Calculated properties

With r²SCAN+rVV10, we obtain for the reaction SiCl4 → SiCl3* + Cl* (opening one of the surface's Si-Si bonds) on silicon (100) surface, 2×1 dimer reconstruction, with one chlorine atom on each dimer atom (A = 1.18 nm² per cell) (remark: this method missed its lab check on barriers) an ETS − EIS, with the adsorbed state as initial state (IS) of 3.87 eV and an apparent barrier (transition state vs. separated reactants) of 3.59 eV.
Calculations on the etch step (*O)3SiCl + HF(g) + H2O(g) → (*O)2SiClF + *OH + H2O(g) (HF breaking the Si-O back bond, with H2O as the proton's relay) on α-cristobalite SiO2(101) with 4.9 single silanols per nm² (1.63 nm² cell) with rev-vdW-DF2//r²SCAN+rVV10 (remark: r2SCAN+rVV10 missed its lab check on barriers; a higher saddle may lie on the way; a lower path may exist) yield an E(TS) − E(adsorbed reactants) of 1.58 eV, an E(TS) − E(separated reactants) of 0.26 eV and a reverse barrier from the adsorbed products of 0.42 eV.
Calculations on the reaction Ru(dmbd)(CO)2* + H2 → RuH(CO)2(dmbd·H)* (and then RuC8H12O2 leaves to the gas) on a-TiO₂ with 4.1 OH groups per nm² after chemisorption of Ru(DMBD)(CO)₃ as Ru(DMBD)(CO)₂* with loss of CO (A = 1.46 nm² per cell) with r²SCAN+rVV10 (remark: not checked against measurements; a lower path may exist; one patch of a glass that a learned potential made; the saddle may be that of another motion) yield an ETS − EIS, with the adsorbed state as initial state (IS) of 1.00 eV and an apparent barrier (transition state vs. separated reactants) of 0.75 eV.
With r²SCAN+rVV10, we obtain for the reaction O-H* + HfCp(OMe)3 → O-Hf(C5H5)(OMe)2* + MeOH (HfCp(OMe)3 = (cyclopentadienyl)trimethoxohafnium) on β-Si₃N₄(0001) with 6.0 OH/nm² and 6.0 NH/nm² (A = 1.50 nm² per cell) (remark: this method missed its lab check on barriers; the slab has a lower form) an ETS − EIS, with the adsorbed state as initial state (IS) of 0.30 eV and an apparent barrier (transition state vs. separated reactants) of -0.96 eV.
With HSE06-D3(BJ)//r²SCAN+rVV10, we obtain for the reaction O-H* + Hf(MeCp)2Me(OMe) → O-Hf(MeCp)2Me* + MeOH (first ligand exchange) on hydroxylated monoclinic HfO2(-111), with 2.3 terminal OH and 2.3 bridging OH per nm² (1.31 nm² cell) (remark: r2SCAN+rVV10 missed its lab check on barriers; a lower path may exist) a surface reaction barrier from the adsorbed reactant, E_act of 0.66 eV, an apparent activation energy (TS relative to the separated reactants) of -1.19 eV, a reverse barrier from an intermediate of 0.37 eV and an Ea,overall incl. desorption (largest energy increase from any state to a later one) of 0.66 eV.
Calculations on the etch step (*GeH)(*Si)2SiH + H2O(g) → (*Si)2SiH(OH) + *GeH2 (H2O breaking the Si-Ge dimer bond) on Si₀.₅Ge₀.₅(100)(2×1) with two H per dimer (one on each atom) (1.22 nm² surface cell, reaction at Si breaking its 2.46 Å bond, initial-state bond distances 1.49 Å (H), 2.35 Å (Si), 2.36 Å (Si) and 2.46 Å (Ge)) with HSE06-D3(BJ)//r²SCAN+rVV10 (remark: r2SCAN+rVV10 missed its lab check on barriers; one random arrangement of the alloy) yield an E(TS) − E(adsorbed reactants) of 1.17 eV, an E(TS) − E(separated reactants) of 0.99 eV, a ΔE‡_rev of 1.61 eV and an overall energy barrier (largest rise from any state to a later one) of 1.17 eV.
Calculations on the reaction PH3(g) → PH2* + H* (dissociative adsorption) at the two atoms of one dimer (bare Ge and bare Ge) on clean Ge(001)-2×1, strained by −1.5% in its plane (2.48 nm² cell) with HSE06-D3(BJ)//r²SCAN+rVV10 (remark: r2SCAN+rVV10 missed its lab check on barriers) yield a surface reaction barrier from the adsorbed reactant, E_act of 1.01 eV, an apparent activation energy (TS relative to the separated reactants) of -0.14 eV and a backward reaction barrier of 1.47 eV.
Calculations on the reaction OH* + imidazole → N2C3H3* + H2O on a-Al₂O₃ with an OH site density of 7.2 sites/nm² (A = 1.11 nm² per cell) with optB88-vdW//r²SCAN+rVV10 (remark: r2SCAN+rVV10 missed its lab check on barriers; one patch of a glass that a learned potential made; other bonds change too; the slab has a lower form) yield an ETS − EIS, with the adsorbed state as initial state (IS) of 1.56 eV and an apparent barrier (transition state vs. separated reactants) of -0.03 eV.